Simulation summary

With TASK, we obtain for the Sn2Pb2MgSe5(100) surface in Imm2 (slab thickness = 8.3 Å) a CBM depth below vacuum of 2.6 eV.
Calculations on the Rh4Ir5(100) surface in I4/mmm (slab thickness = 16.1 Å) with optB88-vdW yield a calculated VBM–CBM gap of 0.0 eV.
Calculations on a neutral gallium-on-lanthanum antisite (6-fold site) in SnGa2La5 in I4/mcm (relative to the pure elements, supercell of 32 atoms) with PBEsol yield an E_form of 0.0 eV.
With PBEsol, we obtain for the (001) surface of SrP2 in P21/c (11.9 Å film) an average distance from each atom to its closest neighbor of 2.454 angstrom, a film thickness (nucleus to nucleus) of 11.29 angstrom and a minimum atomic pair distance r_min of 2.115 angstrom.
With PET-MAD-S 1.6 (machine-learned potential), we obtain for the (100) surface of Y2Sc2CSb2 in I4/mmm (8.9 Å film) a γ_surf of 1.2 J/m^2.
Calculations on the AlGaHf(100) surface in P4/nmm (slab thickness = 5.8 Å) with PBEsol (remark: doubtful) yield a DOS near EF (about ±0.2 eV) of 0.803 states/eV per atom.
Calculations on Mo3ZrS6Te2 in P3m1 with LDA yield a DOS near EF (about ±0.4 eV) of 0.215 states/eV per atom.
Calculations on a silicon substitutional on gallium in GaCoRuGe in F-43m (1/8 substitution) with PBEsol yield a DOS near EF (about ±0.4 eV) of 0.523 states/eV per atom.
Calculations on a lead substitutional on molybdenum in Al5Mo in C2/c (1/6 substitution) with r²SCAN yield a DOS near EF (about ±0.4 eV) of 0.349 states/eV per atom.
With r²SCAN, we obtain for ordered Hg0.4Zn0.1Cd0.5S0.6Te0.4 in Cm an average bond length from Cd to its 4 closest atoms of 2.643 angstrom and an average bond length from Zn to its 4 closest atoms of 2.554 angstrom.
With PBEsol, we obtain for the LaAsP(110) surface in P2_1/c (slab thickness = 10.1 Å) a vacuum work function of 3.5 eV.
With PBEsol, we obtain for RuMgO3 in P6_322 a ΔHf of -1.6 eV/atom.
With HSE06, we obtain for Ba2CdB2O6 in C2/m a calculated VBM–CBM gap of 5.0 eV.
Calculations on Sb substituting for Cr in Nb2CrFe3 in R-3m (1 in 4) with PBEsol yield a DOS near EF (about ±0.4 eV) of 1.268 states/eV per atom, a degree of spin polarisation around EF of -12.55 %, a total spin moment ms of the cell of 7.007 Bohr magnetons and a max. atomic spin moment ms of 0.857 Bohr magnetons.
Calculations on an iron substitutional on nickel in Ga2NiCo2IrMn2 in P-4m2 (1/4 substitution) with PBEsol yield a unit-cell parameter a of 4.078 angstrom, a unit cell dimension c of 5.754 angstrom, a mean dopant-site bond length (CN = 8) of 2.445 angstrom and a ΔV/V (per-atom volumes) of -0.521 %.
Calculations on a gallium substitutional on silicon in a sheet of SiS2 (x_Ga = 11.1%) with PBEsol yield a vacuum work function of 6.2 eV.